crystal & system & method & remark & ΔE$_{rxn}$ [eV] \\
\hline
a Si dangling bond (backed by two Ge and one O) near the interface of HfO2/SiO2 on Si0.75Ge0.25(001) strained to Si & 0.4 Å into the Si0.75Ge0.25 from interface 4, the lower (001) face of Si0.75Ge0.25 against SiO2, total charge 0, reaction: Si• + HF → Si-F + H & RPBE & one path at one site in one model; the released atom ends up bonded, not free; an end point may not be fully relaxed; the path dips below its start; not checked against measurements & -1.03 \\
an As dangling bond (backed by one Al, one Ga and one In) near the interface of Al2O3 on As-terminated In0.5Ga0.5As(001) & 1.1 Å into the In0.5Ga0.5As from interface 1, the upper As-terminated (001) face of In0.5Ga0.5As against Al2O3, total charge 0, reaction: As-H + H2O → As-OH + H2 & RPBE & one path at one site in one model; an end point may not be fully relaxed; may include a change elsewhere in the stack; the path dips below its end; not checked against measurements & 0.98 \\